Y2PdGa2 (P4/mbm) | r2SCAN | bare intraband plasma frequency ħω_p 3.28 eV | minimum unscreened plasma energy over polarizations 2.67 eV | lowest plasmon excitation energy 13.43 eV | Q_LSP (−ε′/ε″) at 633 nm 0.12 | solar energy absorption of an opaque layer 45 % | fraction of daylight transmitted by a 10-nm-thick film 30 %
Cu3GeSeS3 (Cm) | r2SCAN | bare intraband plasma frequency ħω_p 2.90 eV | minimum unscreened plasma energy over polarizations 2.77 eV | lowest plasmon excitation energy 1.28 eV | width of the transparent region above the plasmon frequency 0.00 eV | solar energy absorption of an opaque layer 69 % | fraction of daylight transmitted by a 10-nm-thick film 62 %
Pd2AuBi2 (#71) | r2SCAN | bare intraband plasma frequency ħω_p 4.96 eV | minimum unscreened plasma energy over polarizations 4.06 eV | lowest plasmon excitation energy 12.02 eV | Q_LSP (−ε′/ε″) at 633 nm 0.30 | solar energy absorption of an opaque layer 35 % | fraction of daylight transmitted by a 10-nm-thick film 19 %
Hf2IrCu (#225) | r2SCAN | bare intraband plasma frequency ħω_p 4.36 eV | lowest plasmon excitation energy 15.61 eV | Q_LSP (−ε′/ε″) at 633 nm 0.34 | solar energy absorption of an opaque layer 45 % | fraction of daylight transmitted by a 10-nm-thick film 43 % | absorptive part ε2 of the interband dielectric function averaged from 800 to 2500 nm 35
HfTaMo (Imma) | r2SCAN | bare intraband plasma frequency ħω_p 4.49 eV | minimum unscreened plasma energy over polarizations 4.11 eV | lowest plasmon excitation energy 20.58 eV | solar energy absorption of an opaque layer 38 % | fraction of daylight transmitted by a 10-nm-thick film 12 % | hyperbolic bandwidth 0.00 eV
Mg2NiCu (#225) | r2SCAN | bare intraband plasma frequency ħω_p 7.23 eV | lowest plasmon excitation energy 13.87 eV | Q_LSP (−ε′/ε″) at 633 nm 0.24 | solar energy absorption of an opaque layer 27 % | fraction of daylight transmitted by a 10-nm-thick film 21 % | absorptive part ε2 of the interband dielectric function averaged from 800 to 2500 nm 19
PuRhHg (#63) | r2SCAN | bare intraband plasma frequency ħω_p 1.88 eV | minimum unscreened plasma energy over polarizations 1.59 eV | lowest plasmon excitation energy 12.11 eV | Q_LSP (−ε′/ε″) at 633 nm 0.04 | solar energy absorption of an opaque layer 41 % | fraction of daylight transmitted by a 10-nm-thick film 22 %
Sn6AsTe3Se2 (#12) | r²SCAN+rVV10 | bare intraband plasma frequency ħω_p 3.83 eV | minimum unscreened plasma energy over polarizations 3.62 eV | lowest plasmon excitation energy 15.23 eV | Q_LSP (−ε′/ε″) at 633 nm 0.31 | solar energy absorption of an opaque layer 35 % | fraction of daylight transmitted by a 10-nm-thick film 10 %
LaCuAl (#12) | r2SCAN | bare intraband plasma frequency ħω_p 3.66 eV | minimum unscreened plasma energy over polarizations 3.38 eV | lowest plasmon excitation energy 12.39 eV | Q_LSP (−ε′/ε″) at 633 nm 0.17 | solar energy absorption of an opaque layer 41 % | fraction of daylight transmitted by a 10-nm-thick film 26 %
SrRuRh2Ga4 (R-3m) | r2SCAN | bare intraband plasma frequency ħω_p 3.58 eV | minimum unscreened plasma energy over polarizations 1.11 eV | lowest plasmon excitation energy 14.92 eV | solar energy absorption of an opaque layer 48 % | fraction of daylight transmitted by a 10-nm-thick film 27 % | hyperbolic bandwidth 0.12 eV
ScPd4Au (#65) | r2SCAN | bare intraband plasma frequency ħω_p 4.30 eV | minimum unscreened plasma energy over polarizations 4.05 eV | solar energy absorption of an opaque layer 41 % | fraction of daylight transmitted by a 10-nm-thick film 16 % | hyperbolic bandwidth 0.00 eV | absorptive part ε2 of the interband dielectric function averaged from 800 to 2500 nm 32
La2CuZn4Ge3 (#115) | r2SCAN | bare intraband plasma frequency ħω_p 3.00 eV | minimum unscreened plasma energy over polarizations 1.55 eV | lowest plasmon excitation energy 13.61 eV | solar energy absorption of an opaque layer 45 % | fraction of daylight transmitted by a 10-nm-thick film 19 % | hyperbolic bandwidth 0.00 eV
CaPt4Ga2 (#136) | r2SCAN | bare intraband plasma frequency ħω_p 5.09 eV | minimum unscreened plasma energy over polarizations 3.85 eV | lowest plasmon excitation energy 13.72 eV | solar energy absorption of an opaque layer 41 % | fraction of daylight transmitted by a 10-nm-thick film 21 % | hyperbolic bandwidth 0.00 eV
Y2RhSn (#123) | r2SCAN | bare intraband plasma frequency ħω_p 4.62 eV | minimum unscreened plasma energy over polarizations 4.11 eV | lowest plasmon excitation energy 12.49 eV | Q_LSP (−ε′/ε″) at 633 nm 0.01 | solar energy absorption of an opaque layer 43 % | fraction of daylight transmitted by a 10-nm-thick film 25 %
Ba2Zn6GaAl (#12) | r2SCAN | bare intraband plasma frequency ħω_p 3.65 eV | minimum unscreened plasma energy over polarizations 2.49 eV | lowest plasmon excitation energy 10.53 eV | Q_LSP (−ε′/ε″) at 633 nm 0.21 | solar energy absorption of an opaque layer 36 % | fraction of daylight transmitted by a 10-nm-thick film 22 %
Tl3(SeO4)2 (#166) | r²SCAN+rVV10 | bare intraband plasma frequency ħω_p 1.53 eV | minimum unscreened plasma energy over polarizations 0.25 eV | lowest plasmon excitation energy 0.88 eV | interband threshold energy Eib 2.21 eV | width of the transparent region above the plasmon frequency 1.33 eV | solar energy absorption of an opaque layer 84 %
ScZr2C2 (Immm) | r2SCAN | bare intraband plasma frequency ħω_p 3.37 eV | minimum unscreened plasma energy over polarizations 3.09 eV | lowest plasmon excitation energy 16.29 eV | solar energy absorption of an opaque layer 55 % | fraction of daylight transmitted by a 10-nm-thick film 38 % | hyperbolic bandwidth 0.00 eV
Sc2MgGa9 (#123) | r2SCAN | bare intraband plasma frequency ħω_p 6.61 eV | minimum unscreened plasma energy over polarizations 6.51 eV | lowest plasmon excitation energy 14.34 eV | Q_LSP (−ε′/ε″) at 633 nm 0.65 | solar energy absorption of an opaque layer 24 % | fraction of daylight transmitted by a 10-nm-thick film 11 %
Ti2TaPd8 (#12) | r2SCAN | bare intraband plasma frequency ħω_p 3.08 eV | minimum unscreened plasma energy over polarizations 2.50 eV | lowest plasmon excitation energy 9.95 eV | solar energy absorption of an opaque layer 43 % | fraction of daylight transmitted by a 10-nm-thick film 16 % | hyperbolic bandwidth 0.00 eV
Ba2Ga3Sn (#69) | r2SCAN | bare intraband plasma frequency ħω_p 1.64 eV | minimum unscreened plasma energy over polarizations 1.29 eV | lowest plasmon excitation energy 10.60 eV | solar energy absorption of an opaque layer 55 % | fraction of daylight transmitted by a 10-nm-thick film 35 % | hyperbolic bandwidth 0.00 eV
VFePdPt (#119) | r2SCAN | bare intraband plasma frequency ħω_p 3.89 eV | minimum unscreened plasma energy over polarizations 3.63 eV | lowest plasmon excitation energy 22.57 eV | solar energy absorption of an opaque layer 39 % | fraction of daylight transmitted by a 10-nm-thick film 15 % | hyperbolic bandwidth 0.00 eV
Y2ScAs2 (#127) | r2SCAN | bare intraband plasma frequency ħω_p 2.19 eV | lowest plasmon excitation energy 16.29 eV | solar energy absorption of an opaque layer 59 % | fraction of daylight transmitted by a 10-nm-thick film 35 % | hyperbolic bandwidth 0.00 eV | absorptive part ε2 of the interband dielectric function averaged from 800 to 2500 nm 13
Zn2InAl2 (#139) | r2SCAN | bare intraband plasma frequency ħω_p 8.15 eV | minimum unscreened plasma energy over polarizations 5.56 eV | lowest plasmon excitation energy 12.74 eV | Q_LSP (−ε′/ε″) at 633 nm 0.62 | solar energy absorption of an opaque layer 19 % | fraction of daylight transmitted by a 10-nm-thick film 8 %
Y2RuIrZn (#44) | r2SCAN | bare intraband plasma frequency ħω_p 3.87 eV | minimum unscreened plasma energy over polarizations 3.40 eV | lowest plasmon excitation energy 13.00 eV | Q_LSP (−ε′/ε″) at 633 nm 0.01 | solar energy absorption of an opaque layer 44 % | fraction of daylight transmitted by a 10-nm-thick film 30 %
Pt6InBi (#123) | r2SCAN | bare intraband plasma frequency ħω_p 2.22 eV | minimum unscreened plasma energy over polarizations 2.12 eV | lowest plasmon excitation energy 21.71 eV | solar energy absorption of an opaque layer 40 % | fraction of daylight transmitted by a 10-nm-thick film 12 % | hyperbolic bandwidth 0.00 eV
Bi5Se8 (#216) | r²SCAN+rVV10 | bare intraband plasma frequency ħω_p 0.93 eV | lowest plasmon excitation energy 7.86 eV | solar energy absorption of an opaque layer 66 % | fraction of daylight transmitted by a 10-nm-thick film 44 % | absorptive part ε2 of the interband dielectric function averaged from 800 to 2500 nm 4.7
La4Y3 (#139) | r2SCAN | bare intraband plasma frequency ħω_p 3.08 eV | minimum unscreened plasma energy over polarizations 1.67 eV | lowest plasmon excitation energy 10.61 eV | Q_LSP (−ε′/ε″) at 633 nm 0.26 | solar energy absorption of an opaque layer 38 % | fraction of daylight transmitted by a 10-nm-thick film 22 %
Cu2AuGa (#119) | r2SCAN | bare intraband plasma frequency ħω_p 8.07 eV | lowest plasmon excitation energy 13.16 eV | Q_LSP (−ε′/ε″) at 633 nm 1.4 | solar energy absorption of an opaque layer 24 % | fraction of daylight transmitted by a 10-nm-thick film 36 % | hyperbolic bandwidth 0.00 eV
La2Pd3AgGa4 (#115) | r2SCAN | bare intraband plasma frequency ħω_p 4.49 eV | minimum unscreened plasma energy over polarizations 3.31 eV | lowest plasmon excitation energy 12.42 eV | Q_LSP (−ε′/ε″) at 633 nm 0.67 | solar energy absorption of an opaque layer 34 % | fraction of daylight transmitted by a 10-nm-thick film 36 %
MnNiPtIn (F-43m) | r2SCAN | bare intraband plasma frequency ħω_p 6.67 eV | lowest plasmon excitation energy 13.19 eV | Q_LSP (−ε′/ε″) at 633 nm 0.08 | solar energy absorption of an opaque layer 38 % | fraction of daylight transmitted by a 10-nm-thick film 33 % | absorptive part ε2 of the interband dielectric function averaged from 800 to 2500 nm 12
Hf3Au4 (#139) | r2SCAN | bare intraband plasma frequency ħω_p 3.90 eV | minimum unscreened plasma energy over polarizations 2.34 eV | lowest plasmon excitation energy 11.45 eV | solar energy absorption of an opaque layer 50 % | fraction of daylight transmitted by a 10-nm-thick film 24 % | hyperbolic bandwidth 0.00 eV
Zr3Pd2 (#127) | r2SCAN | bare intraband plasma frequency ħω_p 2.61 eV | minimum unscreened plasma energy over polarizations 2.28 eV | lowest plasmon excitation energy 11.52 eV | Q_LSP (−ε′/ε″) at 633 nm 0.33 | solar energy absorption of an opaque layer 38 % | fraction of daylight transmitted by a 10-nm-thick film 26 %